Calculated properties

| Compound | System | Method | Remark | Result |
|---|---|---|---|---|
| amorphous In-Ga-Zn oxide (In:Ga:Zn = 1:1:4) | O atom (bonded to 1 Ga and 3 Zn; to 1 In, 1 Ga and 2 Zn without the defect; 3.51 Å from the defect) at interstitial H (charge -1; as a hydroxyl; nearest metals Zn at 2.3 Å, Zn at 2.7 Å, Zn at 2.7 Å, Ga at 2.8 Å and In at 2.8 Å) | DFT-r2SCAN | such values missed their lab check; a learned potential made the glass; metals trap two of the electrons, and in HSE06 such forms are almost never as stable as charge +1; includes a lasting rearrangement of the glass | quadrupole coupling C_Q of ¹⁷O -2.53 MHz; field-gradient asymmetry η 0.86 |
| amorphous multicomponent oxide with In, Ga and Zn cations in a mole ratio of 1:1:2 | Ga atom (bonded to 4 O; 3.58 Å from the defect) at interstitial H (charge -1; as H on metal; nearest metals Zn at 1.6 Å, Zn at 1.9 Å, Ga at 2.5 Å, Zn at 2.6 Å and Ga at 3.0 Å) | HSE06 on r²SCAN geometries | such values missed their lab check; a learned potential made the glass; usually not the lowest form at this charge | quadrupole coupling C_Q of ⁷¹Ga -17.1 MHz |
| β-Si3N4 (0001) with surface densities of 6.0 nm⁻² for NH2 and 6.0 nm⁻² for NH | N atom (in a molecule with no bond to the surface; bonded to H, N and C; donating an H bond to N) of intact adsorbed benzotriazole, at a coverage of 0.67/nm² | PBEsol ΔSCF on r²SCAN+rVV10 geometries | its lab check passed, but had no case like this | core-level N 1s binding energy (from the vacuum level of the adsorbate-free surface, calibrated to one measured line) 404.68 eV; core-level N 1s binding-energy shift (relative to the substrate's own line) 4.13 eV |
| substitutional Sn on an Ga site near the amorphous Al2O3/amorphous InGa3Zn2O8 interface | a-InGa3Zn2O8 side, 0.7 Å from interface 1, site with 4 O nearest neighbors | DFT-r2SCAN | one site in one model; shallow levels aren't counted | stable charge across the gap of amorphous InGa3Zn2O8 1 e |
| bare ruthenium (0001) substrate | band of the C-O stretch of O bonded to C and Ru (the higher in wavenumber of 2 such; one mode per cell) at the reacting site after the step W(CO)6 → W(CO)5* + CO*, computational cell 1.0 nm² in area | rev-vdW-DF2 | not checked against measurements; the product may have lower forms | infrared intensity (per cell, field normal to the surface) 1.3 km/mol |
| the reaction NH3* → NH2* + H* on Ir(211) precovered with 1.8 CH2CHCH2 per nm² | 1.09 nm² cell | rev-vdW-DF2 | this method missed its lab check on clean surfaces' barriers; any barrier to entering the layer is left out | energy of the transition state relative to the gas-phase reactant -0.22 eV |
| C-type (bixbyite) Y2O3(111) without adsorbates | F atom (bonded to 3 Y of the surface) of reacted MoF6 (split into F5Mo (on O and Y) and F (on Y)), at a coverage of 0.52/nm² | PBEsol ΔSCF on r²SCAN+rVV10 geometries | not checked against measurements; other products may be lower | core-level F 1s binding-energy shift (relative to F bonded to Mo in gaseous MoF6) -4.38 eV |
| orthorhombic antipolar Hf0.5Zr0.5O2 (space group No. 61, Pbca) containing barium on 6.25% and niobium on 12.5% of its cation sites | cell and ions relaxed to zero stress, single Hf13Zr13Nb4Ba2O64 SQS cell | r²SCAN+rVV10 | - | mean Bader charge of Nb 2.86 e; mean Bader charge of Hf 2.73 e; mean Bader charge of Zr 2.68 e; mean Bader charge of Ba 1.54 e; mean Bader charge of O -1.32 e |
| Cu_Ni defect 4.3 Å beneath the Al-terminated (100) surface of NiAl | - | rev-vdW-DF2 | this method missed its lab check on pure metals; the clean slab may be magnetic | substitution energy (Cu taken from solid Cu, Ni returned to ferromagnetic solid Ni) 0.89 eV |
| hydroxylated α-Al2O3(0001) surface with 15.3 nm⁻² of bridging OH | reaction O-H* + O-Mg(OH)* → (O)2Mg* + H2O (condensation; following O-H* + MgCp2 → O-Mg(C5H5)* + CpH and then O-Mg(C5H5)* + H2O → O-Mg(OH)* + CpH; the grafted Mg is bonded to one O and two OH of the surface), simulation box cross-sectional area: 1.37 nm2 | transition-state theory on RPBE//r²SCAN+rVV10 | not checked against measurements; the products lie above the transition state | log10 of the rate constant of crossing the barrier in s⁻¹ (100 °C) 8.8; log10 of the rate constant of crossing the barrier in s⁻¹ (200 °C) 9.6; log10 of the rate constant of crossing the barrier in s⁻¹ (300 °C) 10.2; log10 of the rate constant of crossing the barrier in s⁻¹ (400 °C) 10.5 |
| trisilylamine adsorbed on bare hexagonal La2O3(0001) | molecularly adsorbed at 0.83 per nm² | ωB97M-V//r²SCAN+rVV10 | not checked against measurements | adsorption energy (negative if bound) -1.36 eV |
| hydroxylated monoclinic HfO2(-111) surface (2.3 terminal OH/nm², 2.3 bridging OH/nm²) | surface O atom (bonded to 2 Hf, and to Nb of the adsorbate; 0.6 Å below the adsorbate-free surface's top heavy atom) beside intact adsorbed NbCl5, at a coverage of 0.76/nm² | r²SCAN on r²SCAN+rVV10 geometries | a bond of the surface opens | Bader charge of O (ground state) -1.16 e; Bader charge of O (with the core hole, counting its charge) -0.76 e |
| F on O's site in amorphous In-Ga oxide (In:Ga = 2:1) | at an O site originally bonded to Ga at 1.87 Å, Ga at 1.89 Å, In at 2.41 Å, In at 2.47 Å, Fermi level at the conduction band minimum, against ½F2 and ½O2 | DD-PBE0 | a learned potential made the glass; not checked against measurements; one site in one model; includes a lasting rearrangement of the glass | formation energy (charge +1) -0.11 eV |
| single Sn adatom at a close-packed step of Ta(110) | - | transition-state theory on RPBE with PBEsol's prefactor | the same calculation in r2SCAN+rVV10 missed its lab check on barriers | rate per path of hopping along the step's foot (25 °C) 5.6e+06 s⁻¹; rate per path of hopping along the step's foot (100 °C) 7.4e+07 s⁻¹; rate per path of hopping along the step's foot (250 °C) 1.4e+09 s⁻¹; rate per path of hopping along the step's foot (400 °C) 7.1e+09 s⁻¹ |
| H/Si(111) at a coverage of one H on each first-layer Si | reaction Si-H* + SiH(NMe2)3 → Si-SiH(NMe2)2* + HNMe2 (ligand exchange on a hydrogen-ended surface), simulation box cross-sectional area: 1.15 nm2 | r²SCAN+rVV10 | its k-points omit Γ, so the gap may be too wide; the saddle covers only part of the step | calculated gap of the thin slab with its surface states (at the transition state) 1.43 eV |
| the reaction CH3CH* → CH3* + CH* on Al-terminated D023-ZrAl3(110) | - | optB88-vdW//rev-vdW-DF2 | the same calculation in rev-vdW-DF2 missed its lab check | activation barrier from the adsorbed reactant 1.82 eV |
| MgSiO3 in non-crystalline form | one N2 molecule, saddle point at a single cell's diffusion bottleneck, whose center is 1.22 Å from the closest atom of the guest-free glass, closest contact d(N–Mg) = 2.15 Å | r²SCAN+rVV10 | a learned potential made the glass; bonds of the glass change; counted from a lower form of the glass | Bader charge of the molecule -0.25 e; bond length in the molecule 1.120 Å; largest displacement of an atom of the glass 1.26 Å; strain energy of the glass 1.38 eV |
| gaseous BCl(NH2)2 | name: diaminochloroborane | binary-encounter-Bethe (BEB) theory on G0W0 levels//ωB97X-D3(BJ) | not checked against measurements | electron-impact ionization rate coefficient (Maxwellian electrons, kT = 2 eV) 2.4e-16 m³/s; electron-impact ionization rate coefficient (Maxwellian electrons, kT = 3 eV) 2.1e-15 m³/s; electron-impact ionization rate coefficient (Maxwellian electrons, kT = 5 eV) 1.4e-14 m³/s; electron-impact ionization rate coefficient (Maxwellian electrons, kT = 10 eV) 7.4e-14 m³/s |
| La atom inserted into amorphous ZrSiO4 | total charge +2, E_F halfway between the band edges, sample mean over cells with the metal at each cell's lowest-energy site | DD-PBE0 on r²SCAN geometries | not checked against measurements; a learned potential made the glass; charge or spin leaves the guest in some cells | solution energy (against a free La atom) -8.91 eV |
| (001)-oriented polar orthorhombic ZrO2 (space group Pca2_1) between short-circuited (110)-oriented tungsten electrodes | 8 cation planes thick, bcc W strained to fit the film, abrupt single-domain model, polarization counted from cubic fluorite, polarized from bottom to top, with one O moved from the film's outermost layer into the electrode at the top interface, one per 80 Å², neutral cell, planes counted from the interface that the polarization points away from | r²SCAN+rVV10 | not checked against measurements | defect-induced band shift relative to the Fermi level in cation plane 1 -0.02 eV; defect-induced band shift relative to the Fermi level in cation plane 2 -0.07 eV; defect-induced band shift relative to the Fermi level in cation plane 3 -0.11 eV; defect-induced band shift relative to the Fermi level in cation plane 4 -0.16 eV; defect-induced band shift relative to the Fermi level in cation plane 5 -0.19 eV; defect-induced band shift relative to the Fermi level in cation plane 6 -0.22 eV |
| bare C54-phase TiSi2(001) | C atom (in C6H18HfN3; bonded to 3 H and N; C-N 1.45 Å) of reacted HfCp(NMe2)3 (split into C6H18HfN3 (on Si and Ti) and C5H5 (on Ti)), at a coverage of 0.64/nm² | r²SCAN ΔSCF on r²SCAN+rVV10 geometries | its lab check passed, but had no case like this; the thin slab distorts; the surface is metastable, as it has a lower form; other products may be lower; the hole is probably overscreened in this small cell; a charge-transfer final state, so the main line may lie higher | core-level C 1s binding energy (from the Fermi level, calibrated to one measured line) 286.38 eV |
| rutile GeO2 | Sc_Ge defect | DFT-HSE06 | - | distance from the Sc atom to its nearest neighbour, O (charge 0) 1.96 Å; displacement of the Sc atom from the lattice site (charge 0) 0.13 Å; distance from the Sc atom to its nearest neighbour, O (charge -1) 2.02 Å; displacement of the Sc atom from the lattice site (charge -1) 0.00 Å |
| polar orthorhombic Hf0.5Zr0.5O2(001) thin film (space group Pca2_1) with silicon-terminated CoSi2(001) top and bottom electrodes shorted together | 8 cation planes thick, ordered alloy, fluorite-type CoSi2 strained to fit the film, abrupt single-domain model, polarization counted from cubic fluorite, with 1/2 O removed and 1/2 N added for each outermost cation at its top interface, polarized toward the top interface | HSE06 band edges on the r²SCAN+rVV10 line-up | this method missed its lab check; the electrode is strained by up to 5.1% | electron barrier (interface that the polarization points away from) 2.01 eV; electron barrier (interface that the polarization points toward) 2.45 eV; hole barrier (interface that the polarization points away from) 3.73 eV; hole barrier (interface that the polarization points toward) 3.30 eV |
| a shorted capacitor of polar (Pca21) Hf0.5Zr0.5O2 (001) on Ti-ended TiN(111) and under RuAl(110) | 8 cation planes thick, ordered alloy, rock-salt TiN and CsCl-type RuAl strained to fit the film, abrupt single-domain model, polarization counted from cubic fluorite, polarized away from the top interface, at the interface that the polarization points toward | r²SCAN+rVV10 | not checked against measurements; the film became distorted at an interface; the film reconstructed here | areal density of contacts from the film's Zr to the electrode's Ti 13.9 per nm²; shortest length of contacts from the film's Zr to the electrode's Ti 2.89 Å; mean length of contacts from the film's Zr to the electrode's Ti 3.38 Å |